Calculated properties

According to r²SCAN+rVV10, rhombohedral InHf4S8 in R-3m, No. 166 has an interband part of Im ε(ω) at a photon energy of 0.5 eV of 2.8, an interband part of Im ε(ω) at a photon energy of 0.75 eV of 0.48, an interband part of Im ε(ω) at a photon energy of 1 eV of 0.50, an interband part of Im ε(ω) at a photon energy of 1.25 eV of 0.77, an interband part of Im ε(ω) at a photon energy of 1.5 eV of 1.1 and an interband part of Im ε(ω) at a photon energy of 2 eV of 2.0. According to r2SCAN, monoclinic In3Sn in C2/m, No. 12 has an interband part of Im ε(ω) at a photon energy of 3 eV of 5.6 and an interband part of Im ε(ω) at a photon energy of 5 eV of 1.1. At the r2SCAN level, rhombohedral V3W3Al2 in R32, No. 155 shows an interband part of Im ε(ω) at a photon energy of 0.5 eV of 79, an interband part of Im ε(ω) at a photon energy of 0.75 eV of 56, an interband part of Im ε(ω) at a photon energy of 1 eV of 45, an interband part of Im ε(ω) at a photon energy of 1.25 eV of 39, an interband part of Im ε(ω) at a photon energy of 1.5 eV of 36 and an interband part of Im ε(ω) at a photon energy of 2 eV of 30. According to r2SCAN, monoclinic CsAu3Si in C2/m, No. 12 has an interband part of Im ε(ω) at a photon energy of 3 eV of 9.6 and an interband part of Im ε(ω) at a photon energy of 5 eV of 4.6. According to r2SCAN, cubic TaCo4Zn in F-43m, No. 216 has an interband part of Im ε(ω) at a photon energy of 0.5 eV of 93, an interband part of Im ε(ω) at a photon energy of 0.75 eV of 61, an interband part of Im ε(ω) at a photon energy of 1 eV of 48, an interband part of Im ε(ω) at a photon energy of 1.25 eV of 46, an interband part of Im ε(ω) at a photon energy of 1.5 eV of 34 and an interband part of Im ε(ω) at a photon energy of 2 eV of 23. According to r2SCAN, orthorhombic Pd5Zn2Al in Pbam, No. 55 has an interband part of Im ε(ω) at a photon energy of 0.5 eV of 59, an interband part of Im ε(ω) at a photon energy of 0.75 eV of 45, an interband part of Im ε(ω) at a photon energy of 1 eV of 49, an interband part of Im ε(ω) at a photon energy of 1.25 eV of 48, an interband part of Im ε(ω) at a photon energy of 1.5 eV of 33 and an interband part of Im ε(ω) at a photon energy of 2 eV of 17. According to r2SCAN, tetragonal Pd12P5 in I4/m, No. 87 has an interband part of Im ε(ω) at a photon energy of 0.5 eV of 57, an interband part of Im ε(ω) at a photon energy of 0.75 eV of 35, an interband part of Im ε(ω) at a photon energy of 1 eV of 25, an interband part of Im ε(ω) at a photon energy of 1.25 eV of 26, an interband part of Im ε(ω) at a photon energy of 1.5 eV of 24 and an interband part of Im ε(ω) at a photon energy of 2 eV of 18. According to r2SCAN, monoclinic Zr2CuAs in P2_1/m, No. 11 has an interband part of Im ε(ω) at a photon energy of 3 eV of 14 and an interband part of Im ε(ω) at a photon energy of 5 eV of 10. At the r2SCAN level, tetragonal ThCoBN in P4/nmm, No. 129 shows an interband part of Im ε(ω) at a photon energy of 3 eV of 13 and an interband part of Im ε(ω) at a photon energy of 5 eV of 5.4. According to r2SCAN, rhombohedral RhPt8Ga6 in R-3, No. 148 has an interband part of Im ε(ω) at a photon energy of 0.5 eV of 60, an interband part of Im ε(ω) at a photon energy of 0.75 eV of 42, an interband part of Im ε(ω) at a photon energy of 1 eV of 27, an interband part of Im ε(ω) at a photon energy of 1.25 eV of 24, an interband part of Im ε(ω) at a photon energy of 1.5 eV of 24 and an interband part of Im ε(ω) at a photon energy of 2 eV of 18. At the r2SCAN level, orthorhombic BaPdGe2 in Cmcm, No. 63 shows an interband part of Im ε(ω) at a photon energy of 3 eV of 9.5 and an interband part of Im ε(ω) at a photon energy of 5 eV of 6.7. According to r2SCAN, tetragonal Sr3Au2 in P4/mbm, No. 127 has an interband part of Im ε(ω) at a photon energy of 3 eV of 3.2 and an interband part of Im ε(ω) at a photon energy of 5 eV of 3.1. According to r2SCAN, tetragonal Pd4BiAs2 in P4_2/mnm, No. 136 has an interband part of Im ε(ω) at a photon energy of 0.5 eV of 79, an interband part of Im ε(ω) at a photon energy of 0.75 eV of 57, an interband part of Im ε(ω) at a photon energy of 1 eV of 45, an interband part of Im ε(ω) at a photon energy of 1.25 eV of 47, an interband part of Im ε(ω) at a photon energy of 1.5 eV of 35 and an interband part of Im ε(ω) at a photon energy of 2 eV of 22. According to r2SCAN, BaIr2As2 in C2/c has an interband part of Im ε(ω) at a photon energy of 3 eV of 11 and an interband part of Im ε(ω) at a photon energy of 5 eV of 8.1. At the r2SCAN level, MgNiGe in Pnma shows an interband part of Im ε(ω) at a photon energy of 0.5 eV of 45, an interband part of Im ε(ω) at a photon energy of 0.75 eV of 46, an interband part of Im ε(ω) at a photon energy of 1 eV of 46, an interband part of Im ε(ω) at a photon energy of 1.25 eV of 33, an interband part of Im ε(ω) at a photon energy of 1.5 eV of 22 and an interband part of Im ε(ω) at a photon energy of 2 eV of 14. According to r2SCAN, orthorhombic IrGe in Pnma, No. 62 has an interband part of Im ε(ω) at a photon energy of 3 eV of 13 and an interband part of Im ε(ω) at a photon energy of 5 eV of 12. According to r2SCAN, RhZnGe in P4/nmm has an interband part of Im ε(ω) at a photon energy of 3 eV of 14 and an interband part of Im ε(ω) at a photon energy of 5 eV of 14. According to r2SCAN, cubic HfZrRhPd in F-43m, No. 216 has an interband part of Im ε(ω) at a photon energy of 0.5 eV of 104, an interband part of Im ε(ω) at a photon energy of 0.75 eV of 32, an interband part of Im ε(ω) at a photon energy of 1 eV of 19, an interband part of Im ε(ω) at a photon energy of 1.25 eV of 18, an interband part of Im ε(ω) at a photon energy of 1.5 eV of 18 and an interband part of Im ε(ω) at a photon energy of 2 eV of 6.3. At the r2SCAN level, Lu5Si3C in P63/mcm shows an interband part of Im ε(ω) at a photon energy of 3 eV of 12 and an interband part of Im ε(ω) at a photon energy of 5 eV of 7.8. According to r2SCAN, cubic Nb15Rh in Pm-3m, No. 221 has an interband part of Im ε(ω) at a photon energy of 0.5 eV of 73, an interband part of Im ε(ω) at a photon energy of 0.75 eV of 42, an interband part of Im ε(ω) at a photon energy of 1 eV of 27, an interband part of Im ε(ω) at a photon energy of 1.25 eV of 31, an interband part of Im ε(ω) at a photon energy of 1.5 eV of 31 and an interband part of Im ε(ω) at a photon energy of 2 eV of 26. At the r²SCAN+U level, trigonal Sr3Fe2GaO9 in P-3m1, No. 164 shows an interband part of Im ε(ω) at a photon energy of 3 eV of 7.0 and an interband part of Im ε(ω) at a photon energy of 5 eV of 0.97. According to r2SCAN, Sc3IrIn2 in Cmmm has an interband part of Im ε(ω) at a photon energy of 0.5 eV of 62, an interband part of Im ε(ω) at a photon energy of 0.75 eV of 47, an interband part of Im ε(ω) at a photon energy of 1 eV of 33, an interband part of Im ε(ω) at a photon energy of 1.25 eV of 25, an interband part of Im ε(ω) at a photon energy of 1.5 eV of 23 and an interband part of Im ε(ω) at a photon energy of 2 eV of 17. At the r2SCAN level, tetragonal TiCo2Pd in P4/mmm, No. 123 shows an interband part of Im ε(ω) at a photon energy of 0.5 eV of 23, an interband part of Im ε(ω) at a photon energy of 0.75 eV of 21, an interband part of Im ε(ω) at a photon energy of 1 eV of 18, an interband part of Im ε(ω) at a photon energy of 1.25 eV of 26, an interband part of Im ε(ω) at a photon energy of 1.5 eV of 35 and an interband part of Im ε(ω) at a photon energy of 2 eV of 42. According to r2SCAN, Y2MgAg in Fm-3m has an interband part of Im ε(ω) at a photon energy of 3 eV of 10 and an interband part of Im ε(ω) at a photon energy of 5 eV of 5.0. At the r2SCAN level, rhombohedral Sc4Co2NiIr in R-3m, No. 166 shows an interband part of Im ε(ω) at a photon energy of 0.5 eV of 18, an interband part of Im ε(ω) at a photon energy of 0.75 eV of 15, an interband part of Im ε(ω) at a photon energy of 1 eV of 21, an interband part of Im ε(ω) at a photon energy of 1.25 eV of 21, an interband part of Im ε(ω) at a photon energy of 1.5 eV of 19 and an interband part of Im ε(ω) at a photon energy of 2 eV of 15. At the r2SCAN level, Ba2Ca2Zn in I4/mmm shows an interband part of Im ε(ω) at a photon energy of 3 eV of 3.5 and an interband part of Im ε(ω) at a photon energy of 5 eV of 3.5. According to r2SCAN, orthorhombic Ru5ZnAl6 in Immm, No. 71 has an interband part of Im ε(ω) at a photon energy of 3 eV of 11 and an interband part of Im ε(ω) at a photon energy of 5 eV of 6.1. According to r2SCAN, Sr2Al3Si in Pmm2 has an interband part of Im ε(ω) at a photon energy of 0.5 eV of 11, an interband part of Im ε(ω) at a photon energy of 0.75 eV of 8.8, an interband part of Im ε(ω) at a photon energy of 1 eV of 9.9, an interband part of Im ε(ω) at a photon energy of 1.25 eV of 7.9, an interband part of Im ε(ω) at a photon energy of 1.5 eV of 11 and an interband part of Im ε(ω) at a photon energy of 2 eV of 19. According to r2SCAN, orthorhombic Zr3NiPt2ZnGa2 in Amm2, No. 38 has an interband part of Im ε(ω) at a photon energy of 3 eV of 16 and an interband part of Im ε(ω) at a photon energy of 5 eV of 11. According to r2SCAN, cubic NbCoNiGa in F-43m, No. 216 has an interband part of Im ε(ω) at a photon energy of 3 eV of 23 and an interband part of Im ε(ω) at a photon energy of 5 eV of 10. At the r²SCAN+U level, orthorhombic CoPdRh2O6 in Cmmm, No. 65 shows an interband part of Im ε(ω) at a photon energy of 3 eV of 8.0 and an interband part of Im ε(ω) at a photon energy of 5 eV of 7.6. According to r2SCAN, L21 CeAu2In has an interband part of Im ε(ω) at a photon energy of 3 eV of 9.5 and an interband part of Im ε(ω) at a photon energy of 5 eV of 7.0.